The reaction 1/2 H2(g) → H(surface) on Co(0001) surface carrying 6.3 adsorbed hydrogen atoms per nm², with no termination before adsorption (0.63 nm² cell) was studied in rev-vdW-DF2//r²SCAN+rVV10 (remark: r2SCAN+rVV10 missed its lab check), where its mean energy change of the reaction on going from zero to this coverage equals -0.54 eV and its mean energy change of the reaction on going from 4.8 nm⁻² to this coverage equals -0.59 eV.
Within rev-vdW-DF2//r²SCAN+rVV10, the reaction 1/2 N2(g) → N(surface) on (010) surface of NiSi (indexed in Pnma with b as the shortest axis), initially clean, following adsorption of 7.1 nitrogen atoms per nm² (1.13 nm² cell) (remark: not checked against measurements; a rebuilt layer, which a real surface needn't reach; the starting surface has a lower form) is found to have a mean energy change of the reaction on going from zero to this coverage of -1.03 eV and a mean energy change of the reaction on going from 3.5 nm⁻² to this coverage of -1.03 eV.
Within RPBE//r²SCAN+rVV10, the reaction HCl(g) → HCl(surface, split or whole) on SrTiO₃(001) (tetragonal, SrO-terminated), bare before adsorption of 2.5 HCl per nm² (1.21 nm² cell) (remark: not checked against measurements) is found to have a mean energy change of the reaction on going from zero to this coverage of -1.98 eV and a mean energy change of the reaction on going from 0.8 nm⁻² to this coverage of -1.84 eV.
Within rev-vdW-DF2//r²SCAN+rVV10, the reaction OH(surface) + 1/2 Br2(g) → Br(surface) + 1/2 O2(g) + 1/2 H2(g) on hydroxylated MgO(111) (13.1 bridging OH/nm²) after OH → Br exchange at 6.6 sites per nm² (0.92 nm² cell) (remark: not checked against measurements; a rebuilt layer, which a real surface needn't reach) is found to have a mean energy change of the reaction on going from zero to this coverage of 2.25 eV.
The reaction HF(g) → HF(surface, split or whole) on HF/fluorinated anatase TiO₂(001) at 4.7 HF per nm², with 4.7 terminal F per nm² (1.28 nm² cell) was studied in RPBE//r²SCAN+rVV10 (remark: not checked against measurements; a rebuilt layer, which a real surface needn't reach), where its mean energy change of the reaction on going from zero to this coverage equals -0.60 eV and its mean energy change of the reaction on going from 3.1 nm⁻² to this coverage equals -0.64 eV.
The reaction H(g) → H(surface) on initially bare Rh(100), after adsorbing 0.9 H per nm² (1.15 nm² cell) was studied in rev-vdW-DF2//r²SCAN+rVV10 (remark: r2SCAN+rVV10 missed its lab check), where its mean energy change of the reaction on going from zero to this coverage equals -2.94 eV.
The reaction N(g) → N(surface) on initially bare Ag(111), after adsorbing 6.9 N per nm² (0.86 nm² cell) was studied in rev-vdW-DF2//r²SCAN+rVV10 (remark: r2SCAN+rVV10 missed its lab check; a rebuilt layer, which a real surface needn't reach), where its mean energy change of the reaction on going from zero to this coverage equals -2.67 eV.
Within RPBE//r²SCAN+rVV10, the reaction O(surface) + F2(g) → 2 F(surface) + 1/2 O2(g) on rearranged form of fluorinated α-Al2O3(1-102), with terminal F and bridging F, after replacing 0.8 O per nm² by 2 F each (1.22 nm² cell) (remark: not checked against measurements; a rebuilt layer, which a real surface needn't reach) is found to have a mean energy change of the reaction on going from zero to this coverage of -3.70 eV.